1. Ba3Ti3O8 (space group P-3m1): r²SCAN site magnetic moment (max.) 1.04 μ_B, saturation magnetic polarisation Js 0.00 T, FM stabilisation energy against the most favourable competing order -20 meV per magnetic atom